D022 Al3V, under biaxial strain of +1% in the (001) plane / RPBE / average v_F: 2.131 10⁵ m/s
CsCl-type OsTi / r2SCAN (remark: doubtful) / average v_F: 6.554 10⁵ m/s
TaTiGe2 [P4/mmm, no. 123] / PBE (remark: doubtful) / average v_F: 4.126 10⁵ m/s
L1₁-ordered CuPt, external pressure of 5 GPa / PBEsol / average v_F: 7.590 10⁵ m/s / isotropically averaged Drude plasma energy: 7.169 eV / intraband plasma energy for polarisation parallel to the basal plane: 8.013 eV / (ρλ)_avg over directions: 7.962 10⁻¹⁶ Ω m² / resistivity–mean free path product in the basal plane: 6.509 10⁻¹⁶ Ω m² / product of resistivity and electron mean free path along the c direction: 14.38 10⁻¹⁶ Ω m²
WC-type ZrTe / PBE / average v_F: 2.761 10⁵ m/s
hexagonal NiTe / r2SCAN / average v_F: 5.121 10⁵ m/s
NiPtRu2 [P-6m2, no. 187] / WC / average v_F: 3.122 10⁵ m/s
Ag2TaTi [P-6m2, no. 187] / LDA (remark: doubtful) / average v_F: 2.902 10⁵ m/s